compound; system; method; remark; estimated residual outward kinetic energy of HfF2(OH)2(OH2) after escape, for a recoil energy of 13.02 eV [eV]
hydroxylated monoclinic HfO2(001), with 7.6 bridging OH per nm², then modified (added HF: 5.7 per nm²); recoil ejection of HfF from the surface, kick along the outward normal to the group HfF as a whole, which has 5 Hf-O and 1 Hf-F bonds to the surface and whose Hf lies 1.93 Å below the highest atom, 1.06 nm² cell at 0 K; r2SCAN molecular dynamics; "not checked against measurements; may be off, as the trajectory didn't conserve energy well; it's so stretched that it may come apart"; 0.11